Q: What does ωB97M-V//r²SCAN+rVV10 give for the reaction Si3H8(g) + H* → SiH3* + Si2H6(g) (exchange with a surface group; the molecule's Si atom gives one of its own H atoms to the leaving group, and takes the surface's) at a surface Si atom at a step's edge on Si(001)-(2×1)-H surface with SB steps (unrebonded) (slab model with a 4.73 nm² lateral cell) (remark: not checked against measurements)?
A: The E_a,fwd, largest local-minimum-to-saddle rise is 1.74 eV and the reverse barrier (largest rise from a minimum to a saddle) is 1.74 eV.

Task: estimate the rev-vdW-DF2//r²SCAN+rVV10 result for the reaction O-SiH3* + MeOH → O-SiH2(OMe)* + H2 (co-reactant's ligand exchange; following O-H* + SiH3(NiPr2) → O-SiH3* + HNiPr2; the grafted Si is bonded to one O of the surface) on α-cristobalite SiO2(101) with 4.9 single silanols per nm² (1.63 nm² cell) (remark: r2SCAN+rVV10 missed its lab check on barriers; a higher saddle may lie on the way).
Answer: reaction barrier with respect to the adsorbed initial state 1.38 eV, barrier height measured from the separated reactants 0.61 eV and activation barrier for the reverse reaction, starting from the adsorbed products 1.94 eV

Task: estimate the rev-vdW-DF2//r²SCAN+rVV10 result for the etch step I(g) → I (on its neighbour Ge), with the surface's Ge-Ge parted (the first reaction of I• near the Ge-Ge back bond of (*Ge)GeI3; once the site has reacted with 2 HI) on Ge(111) whose top-layer Ge atoms each carry one H (periodic surface cell, 1.25 nm² in area) (remark: r2SCAN+rVV10 missed its lab check on barriers; a barrierless path may exist; another bond may react more easily; its electronic state is in doubt; semilocal DFT tends to lower or remove radicals' barriers).
Answer: energy barrier from the adsorbed state 0.01 eV and transition-state energy relative to the final state, E_TS − E_FS 0.77 eV

Q: What does r²SCAN+rVV10 give for the etch step (*N)2(*NH)SiBr + H2O(g) → (*N)2(*NH)Si(OH) + HBr(g) (H2O replacing Br) on β-Si3N4(0001) surface with 6.0 NH2 groups and 6.0 NH groups per nm² (simulation box with 1.50 nm² in-plane area) (remark: this method missed its lab check on barriers; the saddle may be that of another motion)?
A: The activation energy E_a with respect to the adsorbed reactant state is 1.51 eV, the energy of the transition state with respect to the infinitely separated reactants is 0.96 eV and the E_a,rev (from adsorbed products) is 1.42 eV.